DFT results

r2SCAN gives Fe3Al9Si (P63/mmc, no. 194) a largest spin moment within a sphere of 1.30 μB.